Within binary-encounter-Bethe (BEB) theory on G0W0 levels//ωB97X-D3(BJ), gaseous PbBr2 (name: lead dibromide) (remark: not checked against measurements; too low, as an outer core shell is left out) is found to have a total electron-impact ionization cross section at 70 eV of 13.4 Å², a total electron-impact ionization cross section at 100 eV of 12.2 Å², a total electron-impact ionization cross section at 200 eV of 8.82 Å², a total electron-impact ionization cross section at 500 eV of 4.81 Å² and a total electron-impact ionization cross section at 1000 eV of 2.83 Å².
Within binary-encounter-Bethe (BEB) theory on G0W0 levels//ωB97X-D3(BJ), gaseous BiCl2 (name: bismuth dichloride) (remark: not checked against measurements) is found to have a total electron-impact ionization cross section at 70 eV of 12.0 Å², a total electron-impact ionization cross section at 100 eV of 11.1 Å², a total electron-impact ionization cross section at 200 eV of 8.24 Å², a total electron-impact ionization cross section at 500 eV of 4.58 Å² and a total electron-impact ionization cross section at 1000 eV of 2.71 Å².
gaseous RuOI (name: iodooxoruthenium) was studied in binary-encounter-Bethe (BEB) theory on G0W0 levels//ωB97X-D3(BJ) (remark: not checked against measurements; a ground state's spin is unsure), where its total electron-impact ionization cross section at 70 eV equals 12.6 Å², its total electron-impact ionization cross section at 100 eV equals 12.1 Å², its total electron-impact ionization cross section at 200 eV equals 9.56 Å², its total electron-impact ionization cross section at 500 eV equals 5.63 Å² and its total electron-impact ionization cross section at 1000 eV equals 3.42 Å².
gaseous AuMe3 (name: trimethylgold) was studied in binary-encounter-Bethe (BEB) theory on G0W0 levels//ωB97X-D3(BJ) (remark: not checked against measurements), where its total electron-impact ionization cross section at 70 eV equals 17.0 Å², its total electron-impact ionization cross section at 100 eV equals 16.5 Å², its total electron-impact ionization cross section at 200 eV equals 13.1 Å², its total electron-impact ionization cross section at 500 eV equals 7.71 Å² and its total electron-impact ionization cross section at 1000 eV equals 4.68 Å².
gaseous RhBr(CO) (name: bromo(carbonyl)rhodium) was studied in binary-encounter-Bethe (BEB) theory on G0W0 levels//ωB97X-D3(BJ) (remark: not checked against measurements), where its total electron-impact ionization cross section at 70 eV equals 13.3 Å², its total electron-impact ionization cross section at 100 eV equals 12.9 Å², its total electron-impact ionization cross section at 200 eV equals 10.4 Å², its total electron-impact ionization cross section at 500 eV equals 6.19 Å² and its total electron-impact ionization cross section at 1000 eV equals 3.78 Å².
gaseous TiCl3(StBu) (name: (tert-butanethiolato)trichlorotitanium) was studied in binary-encounter-Bethe (BEB) theory on G0W0 levels//ωB97X-D3(BJ) (remark: not checked against measurements), where its total electron-impact ionization cross section at 70 eV equals 28.9 Å², its total electron-impact ionization cross section at 100 eV equals 27.8 Å², its total electron-impact ionization cross section at 200 eV equals 21.6 Å², its total electron-impact ionization cross section at 500 eV equals 12.5 Å² and its total electron-impact ionization cross section at 1000 eV equals 7.52 Å².
Within binary-encounter-Bethe (BEB) theory on G0W0 levels//ωB97X-D3(BJ), gaseous SiH2(NHtBu)2 (name: bis(tert-butylamino)silane (BTBAS)) (remark: not checked against measurements) is found to have a total electron-impact ionization cross section at 70 eV of 32.7 Å², a total electron-impact ionization cross section at 100 eV of 31.6 Å², a total electron-impact ionization cross section at 200 eV of 24.8 Å², a total electron-impact ionization cross section at 500 eV of 14.4 Å² and a total electron-impact ionization cross section at 1000 eV of 8.68 Å².
gaseous SiH3(NMe2) (name: (dimethylamino)silane) was studied in binary-encounter-Bethe (BEB) theory on G0W0 levels//ωB97X-D3(BJ) (remark: not checked against measurements), where its total electron-impact ionization cross section at 70 eV equals 12.9 Å², its total electron-impact ionization cross section at 100 eV equals 12.4 Å², its total electron-impact ionization cross section at 200 eV equals 9.61 Å², its total electron-impact ionization cross section at 500 eV equals 5.53 Å² and its total electron-impact ionization cross section at 1000 eV equals 3.32 Å².